Computed values

formula  space group  case  functional  remark  result
α-cristobalite SiO2(101) slab bearing 4.9 single silanols (≡Si-OH) per square nanometer of surface  -  band of the rock of CH3 bonded to N (mixed with the antisymmetric deformation of CH3 bonded to N; the highest in wavenumber of 3 such; 2 modes per cell) at the reacting site before the step O-Hf(C5H5)(NMe2)2* → O-HfH(C5H5)(NMe2)* + MeN=CH2 (earlier: HfCp(NMe2)3 binds at O-H and loses NMe2 as HNMe2), lateral cell size 1.6 nm²  r2SCAN+rVV10  -  weight of the assigned motion in the band 64 %
6-atom Mo cluster on TiN(111) terminated by a complete NH layer at the positions of the next N layer  -  adsorption only, no surface reaction  PBEsol  the same calculation in r2SCAN+rVV10 missed its lab check; rests on an intact structure that is metastable against reacting with the surface; an idealized termination  energy of the heaped or upright form less the flat-lying form -4.65 eV
Mo(110) (clean surface)  -  reaction Mo(CO)6 → Mo(CO)5* + CO* at a full inhibitor layer of isopropanol (bound by iPrOH → C3H7O* + ½ H2; 3.9 per nm²), less one molecule per cell,, lateral cell area: 1.54 nm²  rev-vdW-DF2//r2SCAN+rVV10  not checked against measurements; the inhibitors move aside, over an unknown barrier  energy of the adsorbed products relative to the separated reactants -4.37 eV
amorphous Si3N4 film surface with NH2 and NH site densities of 4.3 and 4.3 nm⁻², respectively  -  reaction [C5H7O2]* + Mo(C6H6)2 → [C5H7O2]Mo(C6H6)* + C6H6 at a full inhibitor layer of acetylacetone (enol) (bound by Hacac + NH2* → C5H7O2* + NH3; 3.4 per nm²), supercell area 1.16 nm², p_gas = 10 Pa  transition-state theory on r2SCAN+rVV10  not checked against measurements; its edge-sharing tetrahedra may be unusually reactive; one patch of a glass that a learned potential made; the slab has a lower form; with estimated vibrations  Ea for desorption of the gaseous product (Arrhenius, 250 °C) 0.43 eV; lg(A/s⁻¹), desorption of the gaseous product, T = 250 °C 16.4; log10 of the first-order rate constant for desorption of the gaseous product in s⁻¹ at 250 °C 12.2
Zn(iPr-amd)(C2H5) adsorbed on Co(0001)  -  iPr-amd: N,N'-diisopropylacetamidinate  optB88-vdW//rev-vdW-DF2  the same calculation in rev-vdW-DF2 missed its lab check  ΔE_ads (negative for stable adsorption) -2.38 eV; formation energy (reference phases: Zn(s), CH4(g), NH3(g), H2(g)) 6.23 eV
hydroxylated monoclinic ZrO2(-111) surface (4.5 bridging OH/nm²)  -  Cl atom (in C3H7Cl2Si; bonded to Si, and to Zr of the surface; Cl-Si 2.25 Å, Cl-surface Zr 2.73 Å) of reacted Si(nPr)Cl3 (split into C3H7Cl2Si (on O and Zr) and Cl (on Zr)), areal coverage of 0.75 per square nanometer  HSE06 ΔSCF on r2SCAN+rVV10 geometries  not checked against measurements; other products may be lower  core-level Cl 2p3/2 binding-energy shift (relative to Cl bonded to Si in gaseous Si(nPr)Cl3) -2.24 eV
amorphous InGaZnO4 generated with a cooling rate of 270 K/ps  -  Zn atom (with a share of the trapped electrons; neighbours O at 1.92, 1.93 and 2.03 Å; nearest metal In at 2.65 Å; 4.23 Å from the defect) at interstitial H (charge -1; as a hydroxyl; nearest metals Ga at 2.5 Å, Zn at 2.6 Å, Zn at 2.7 Å, In at 2.7 Å and Zn at 2.8 Å)  r2SCAN ΔSCF  not checked against measurements; a learned potential made the glass; it may ionize in a larger cell; metals trap two of the electrons, and in HSE06 such forms are almost never as stable as charge +1; includes a lasting rearrangement of the glass; without the cell's charged background, about 0.2 eV higher per unit of positive charge  ΔEB(Zn 2p) with respect to the pristine-film Zn average -0.54 eV
Cu(100) at a terrace loading of 1.0 Cl/nm²  -  etch step *CuCl + *Cl → CuCl2(g) (the Cu is an adatom, and takes Cl from the terrace), lateral cell area of 1.01 nm²  r2SCAN+rVV10  not checked against measurements; a higher saddle may lie on the way; the open-shell product is less sure  largest cumulative energy rise from any state to a later one on the reaction and desorption pathway 3.84 eV
InAl7N8  Cm  Ge on In's site, an ordered alloy  DD-RSH-CAM + a hydrogenic model with r2SCAN's band mass  this method missed its lab check  donor level (+/0) above Ev 5.17 eV; donor ionization energy (+/0) 0.05 eV
interstitial H in amorphous In-Ga-Zn oxide (In:Ga:Zn = 1:4:1)  -  174-atom sample no. 1  r2SCAN  a learned potential made the glass; not checked against measurements  average energy across every O site relative to the most stable form found, +1 charge state 0.77 eV; spread (standard deviation) of the site energies over all O sites, charge state +1 0.36 eV
an extra Cu atom in amorphous sp²-bonded BN  -  charge -1, Fermi level at mid-gap, mean over cells' lowest sites  r2SCAN+rVV10 on r2SCAN geometries  not checked against measurements; the glass is a bond-switching model; the glass settled further in some cells  incorporation energy with respect to bulk Cu 1.63 eV; solution energy (atomic Cu reference) -2.51 eV
anatase TiO2  I41/amd  Ge on the Ti site, charge +1, spin 1/2, about Cs symmetry, nucleus: O with 1 Ge at 1.88 Å and 2 Ti at 1.93 to 2.04 Å, 2.64 Å from the atom with the most spin, mean of 2 alike  r2SCAN on HSE06 geometries  in a test radical the isotropic part was over 25% off the all-electron value  isotropic hyperfine interaction with the oxygen-17 nucleus -10.0 MHz; ¹⁷O anisotropic hfi parameter (A∥ − a)/2 -9.37 MHz
Rb + Tl system (two neutral atoms in free space)  -  energetically lowest electronic state obtained  scalar-relativistic r2SCAN  -  ΔE from the lowest to the next-lowest electronic configuration found at R = 0.35 Å 0.90 eV; ΔE from the lowest to the next-lowest electronic configuration found at R = 0.45 Å 0.27 eV; ΔE from the lowest to the next-lowest electronic configuration found at R = 0.5 Å 0.17 eV; ΔE from the lowest to the next-lowest electronic configuration found at R = 0.6 Å 0.52 eV; ΔE from the lowest to the next-lowest electronic configuration found at R = 0.7 Å 0.70 eV; ΔE from the lowest to the next-lowest electronic configuration found at R = 2 Å 0.96 eV
MoH2 adsorbed on Mo/N-terminated β-Mo2N(001)  -  -  rev-vdW-DF2  this method missed its lab check  formation energy relative to Mo(s) and H2(g) 0.44 eV
Ru(0001), with a quarter layer of O in hcp hollows (2×2), after adsorbing 23.8 F per nm²  -  1.01 nm² cell  r2SCAN+rVV10  a rebuilt layer, which a real surface needn't reach  average Bader charge before modification on lifted surface Ru bonded to 5 added F 0.24 e; mean net Bader charge after modification, lifted surface Ru atoms bonded to 5 added F atoms 2.27 e; average length of the intact Ru–O back bonds before surface modification (lifted surface Ru bonded to 5 added F) 1.997 angstrom; Ru–O bond length following modification, averaged over the intact back bonds of raised surface Ru bonded to 5 added F 1.814 angstrom
monoclinic (P21/c) ZrO2 with Ca on 3.12% of the cation sites and compensating vacancies on 1.56% of the O sites  -  clamped to the polar phase's (001) plane at 0% biaxial strain, in its own lowest orientation, one quasi-random Zr31CaO63 cell  r2SCAN+rVV10  -  effective coordination number (ECN) of Ca 5.9; mean bond length of calcium atoms 2.274 angstrom; effective coordination number (ECN) of Zr 6.6; mean bond length of zirconium atoms 2.138 angstrom; effective coordination number (ECN) of O 3.4; mean bond length of oxygen atoms 2.140 angstrom
substitutional Al on the Ta site in amorphous Ni50Ta50  -  avg. over sites  PBEsol on r2SCAN geometries  not checked against measurements; a learned potential made the glass; only 2 sites gave a value; sites were chosen for an easy hop of the host's atom  binding energy with an adjacent tantalum vacancy, positive when binding is favorable 0.02 eV; migration energy for exchange with a neighbouring Ta vacancy 0.27 eV
AuAl intermetallic  P21/m  Au on Al's site paired with one Al vacancy, lattice parameter β = 92 deg  PBEsol + transition-state theory with r2SCAN vibrations  the same calculation in r2SCAN missed its lab check on diffusion in compounds; a lower path may exist  log₁₀(D_def/(cm² s⁻¹)) at 300 °C across (100) -10.0
aqueous [CrF3(OH)2(H2O)]²⁻  -  octahedral, quartet  ωB97M-V/SMD//B3LYP-D4 with no outer waters  -  intrinsic atomic orbital (IAO) charge of the Cr atom 1.56 e; IAO atomic charge averaged over the F ligands -0.76 e; IAO charge on the water ligand 0.11 e; mean IAO fragment charge per hydroxido ligand -0.69 e; maximum hydrogen IAO charge 0.425 e; spin population ρs(Cr) 2.86
(2×1)-reconstructed Si0.5Ge0.5(100) surface with each dimer atom capped by a single H  -  gain peak (mostly the umbrella of CH3 bonded to Si) in the infrared difference spectrum (after less before, reacting groups only, field normal to the surface, 20 cm-1 line width) of the step Si-H* + SiMe3(NMe2) → Si-SiMe3* + HNMe2, lateral cell size 1.2 nm²  r2SCAN+rVV10  one random arrangement of the alloy; the product may have lower forms  harmonic frequency 1262 cm^-1
*AlH2(CH2CHCH2) → *AlH(CH2CHCH2) + *H on the Al/Ni-terminated NiAl(110) facet  -  -  optB88-vdW//rev-vdW-DF2  the same calculation in rev-vdW-DF2 missed its lab check  forward barrier Ea,fwd, referenced to the adsorbed reactant 0.15 eV; Ea,app (from the gas-phase reactant) -1.92 eV
amorphous 1:3:6 indium-gallium-zinc oxide  -  O atom (bonded to 1 Ga and 2 Zn; to 1 Ga and 3 Zn without the defect; 2.86 Å from the defect) at an O vacancy holding one H (charge -1; as H on metal; the missing O was bonded to 2 Ga and 2 Zn; nearest metals Ga at 1.3 Å, Zn at 1.8 Å, Zn at 2.0 Å, Zn at 3.1 Å and Ga at 3.6 Å)  LAK on r2SCAN geometries  such values missed their lab check; a learned potential made the glass; metals trap two of the electrons, and in HSE06 such forms are almost never as stable as charge +1; includes a lasting rearrangement of the glass  ¹⁷O C_Q 4.07 MHz
gas-phase reaction TaCl3 → TaCl2 + Cl  -  -  ωB97M-V//PBE0-D3(BJ)  spin-contaminated; a ground state's spin is unsure  enthalpy change for the reaction at 298 K 473.0 kJ/mol
H-terminated Ge(110) (one H per surface Ge atom)  -  etch step (*Ge)(*GeH)GeF2 + HF(g) + H2O(g) → (*Ge)GeF3 + *GeH2 + H2O(g) (HF breaking the Ge-Ge chain bond, with H2O as the proton's relay; once the site has reacted with 1 HF), periodic slab with a lateral area of 1.36 nm²  rev-vdW-DF2//r2SCAN+rVV10  r2SCAN+rVV10 missed its lab check on barriers  energy barrier from the adsorbed reactants to the transition state 1.50 eV; energy of the transition state with respect to the infinitely separated reactants 0.61 eV; activation energy of the reverse reaction starting from the adsorbed products 0.71 eV
reaction CH3CHC* → CH2CHC* + H* on Si-terminated ZrSi2(021) (axes c < a < b)  -  -  rev-vdW-DF2  -  length of the breaking C-H bond in the transition state 1.71 angstrom; magnitude of the imaginary vibrational wavenumber at the saddle point, slab kept rigid 888 cm^-1; q_ads(TS), net Bader charge -1.75 e; ZPE correction to Ea,fwd -0.16 eV
gaseous YCl3(NH3)⁻  -  doublet, anion of: amminetrichloroyttrium  ωB97X-D3(BJ)  -  Hirshfeld charge q(Y) 0.13 e; Hirshfeld charge q(Cl) per atom -0.41 e; Hirshfeld charge on the NH3 ligand 0.10 e; Hirshfeld spin population on the Y atom 0.83; Hirshfeld atomic spin population of each Cl 0.02; spin population on the ammine ligand from Hirshfeld analysis 0.12
dimerized Si(100)-(2×1) surface saturated with one H atom per dimer atom  -  reaction Si-H* + PCl3 → Si-Cl* + PHCl2, lateral cell area: 1.18 nm²  optB88-vdW//r2SCAN+rVV10  not checked against measurements  energy of the adsorbed products relative to the separated reactants -0.94 eV; reaction energy from the separated reactants to the separated products -0.56 eV; E_des of the gaseous product 0.38 eV
second transition state in the aqueous cleavage of the Si-O bond of Si(OH)3-OCH3 (a cluster model of deposited SiO2) by HF with H3O⁺  -  3 further explicit waters, etchant at 1 mol/L, its parts already together, associative path; at this point: Si-O breaks  B3LYP-D4/C-PCM  -  Si–O_LG distance (LG: leaving group) 2.560 angstrom; imaginary frequency magnitude 81 cm^-1
B and La co-doped wurtzite AlN (8.33% and 8.33% of cation sites, respectively)  -  0 GPa, Al40B4La4N48 quasirandom supercell, single configuration  r2SCAN  -  static dielectric constant perpendicular to c at fixed strain 10.44; ε33^S (static) 11.55
hexagonal MoTe2  -  Hf on the Mo site  r2SCAN+rVV10  the spin is unsure  no. of unpaired e⁻ (charge -1) 1; no. of unpaired e⁻ (charge -2) 0.0; local magnetic moment on the Hf atom in charge state -1, within its PAW sphere 0.06 Bohr magnetons
amorphous InGaO_x (In/Ga = 1/2)  -  O atom (bonded to 1 In and 2 Ga; 2.62 Å from the defect) at an O vacancy (charge 0; the missing O was bonded to 1 In and 2 Ga; nearest metals Ga at 1.6 Å, Ga at 1.7 Å, In at 2.2 Å, In at 3.3 Å and Ga at 3.5 Å)  r2SCAN  such values missed their lab check; a learned potential made the glass  ¹⁷O C_Q 6.11 MHz; EFG asymmetry parameter η 0.29
dangling bond on an N atom bonded to two Ga and one Al, near SiO2/polar-Al0.25Ga0.75N interfaces  -  interface 2 (SiO2 on N-polar Al0.25Ga0.75N(000-1)), 1.1 Å into the Al0.25Ga0.75N  HSE06  one site in one model  spin-only total magnetic moment of the supercell, charge state 0 1 Bohr magnetons; closest-neighbor bond length of the N atom, to Al, charge state 0 1.877 angstrom; IAO charge on the nitrogen atom (q = 0) -0.62 e; largest local magnetic moment by Hirshfeld analysis, on N, charge state 0 0.75 Bohr magnetons